We ran r2SCAN + T-matrix and Boltzmann transport on As_O in monoclinic hafnium oxide (mean over crystal directions, 1×10²⁰ cm⁻³ defects of net charge +1, arsenic displaced on relaxation to a quasi-interstitial position by the empty threefold oxygen site, scattering by free electrons and holes omitted) (remark: this method missed its lab check on dopants that give free carriers; the defect's scattering is probably a little low; the host's anharmonic force constants fit less well than usual) and found that its κ_lat(200 K) is 12.9 W/mK, its κ_lat(400 K) is 7.40 W/mK and its κ_lat(600 K) is 5.37 W/mK.

When Pb_In in bixbyite indium oxide (In site with C2 symmetry, charge state +1, free-carrier scattering neglected, defect concentration 1 × 10²⁰ cm⁻³) is calculated with HSE06 (partly with r2SCAN force constants) + T-matrix and Boltzmann transport (remark: the same calculation in r2SCAN missed its lab check on dopants that give free carriers; the defect's scattering is probably a little low), the κ_lat(200 K) is 19.4 W/mK, the κ_lat(400 K) is 8.77 W/mK and the κ_lat(600 K) is 5.97 W/mK.